Relaxed structures from a DFT study of a free-standing 1.49 nm diameter [100] nanowire of Al3Hf (I4/mmm); D022 structure, 40 atoms per repeat

They can include metastable forms, forms that only their symmetry keeps from distorting, and reference structures, such as a clean host or a free molecule. Many lattices were held, and may come from another functional.

A wire (30 Al and 10 Hf atoms), relaxed in PBEsol:
40
Lattice="3.919 0 0 0 26.1 0 0 -13.05 22.6033" pbc="T F F"
Hf 1.959 2.999 5.93
Al 0 4.967 5.859
Hf 1.959 6.941 5.858
Al 0 8.926 5.932
Hf 1.959 10.884 5.964
Al 0 3.072 8.05
Al 1.959 4.975 8.043
Al 0 6.922 8.034
Al 1.959 1.165 8.064
Al 1.959 8.876 8.066
Al 0 10.814 8.091
Al 1.959 12.693 8.137
Hf 0 1.113 10.217
Al 1.959 3.066 10.2
Al 1.959 6.92 10.211
Al 1.959 10.785 10.203
Hf 0 5.009 10.266
Hf 0 8.831 10.284
Hf 0 12.746 10.277
Al 1.959 -0.894 10.594
Al 0 -0.945 12.333
Al 1.959 12.771 12.315
Al 1.959 1.151 12.358
Al 0 3.064 12.41
Al 1.959 4.979 12.442
Al 0 6.905 12.449
Al 0 10.739 12.412
Al 1.959 8.839 12.457
Al 0 12.883 14.014
Al 0 0.872 14.263
Al 0 4.948 14.498
Al 0 8.856 14.501
Hf 1.959 2.971 14.615
Hf 1.959 10.86 14.644
Hf 1.959 6.895 14.655
Al 0 3.091 16.603
Al 0 10.646 16.648
Al 1.959 4.93 16.731
Al 0 6.9 16.706
Al 1.959 8.835 16.735

A wire (30 Al and 10 Hf atoms), relaxed in r2SCAN:
40
Lattice="3.919 0 0 0 26.1 0 0 -13.05 22.6033" pbc="T F F"
Hf 1.959 3.016 5.897
Al 0 4.973 5.871
Hf 1.959 6.945 5.851
Al 0 8.929 5.948
Hf 1.959 10.88 5.951
Al 1.959 1.205 8.026
Al 0 3.078 8.049
Al 1.959 4.972 8.047
Al 0 6.924 8.043
Al 1.959 8.884 8.074
Al 0 10.815 8.095
Al 1.959 12.687 8.121
Hf 0 1.093 10.211
Al 1.959 3.055 10.2
Al 1.959 6.918 10.208
Al 1.959 10.795 10.194
Hf 0 5.004 10.275
Hf 0 8.834 10.291
Hf 0 12.766 10.278
Al 1.959 -0.922 10.631
Al 0 -0.973 12.329
Al 1.959 12.759 12.299
Al 1.959 1.132 12.355
Al 0 3.051 12.419
Al 0 10.742 12.419
Al 1.959 4.963 12.456
Al 0 6.905 12.46
Al 1.959 8.849 12.469
Al 0 12.925 13.941
Al 0 0.847 14.218
Al 0 4.938 14.498
Al 0 8.868 14.504
Hf 1.959 2.947 14.636
Hf 1.959 6.895 14.656
Hf 1.959 10.898 14.67
Al 0 3.129 16.633
Al 1.959 4.936 16.733
Al 0 6.902 16.692
Al 1.959 8.827 16.728
Al 0 10.607 16.689

A wire (30 Al and 10 Hf atoms, net moment 0.7 μB), relaxed in r2SCAN:
40
Lattice="3.919 0 0 0 26.1 0 0 -13.05 22.6033" pbc="T F F"
Hf 1.959 3.019 5.879
Al 0 4.984 5.899
Hf 1.959 6.947 5.855
Hf 1.959 10.881 5.938
Al 0 8.922 5.972
Al 1.959 1.226 8.023
Al 0 3.083 8.047
Al 0 6.924 8.044
Al 1.959 4.974 8.05
Al 1.959 8.882 8.076
Al 0 10.812 8.092
Al 1.959 12.676 8.118
Hf 0 1.089 10.207
Al 1.959 3.053 10.207
Al 1.959 6.919 10.22
Al 1.959 10.794 10.195
Hf 0 5.003 10.273
Hf 0 8.833 10.29
Hf 0 12.766 10.275
Al 1.959 -0.927 10.631
Al 0 -0.977 12.328
Al 1.959 12.767 12.294
Al 1.959 1.127 12.354
Al 0 3.05 12.418
Al 0 10.743 12.415
Al 1.959 4.962 12.456
Al 0 6.905 12.459
Al 1.959 8.851 12.466
Al 0 12.926 13.935
Al 0 0.847 14.218
Al 0 4.937 14.506
Al 0 8.869 14.506
Hf 1.959 2.946 14.633
Hf 1.959 6.897 14.652
Hf 1.959 10.9 14.664
Al 0 3.117 16.64
Al 1.959 4.933 16.728
Al 0 6.898 16.69
Al 1.959 8.83 16.728
Al 0 10.611 16.684
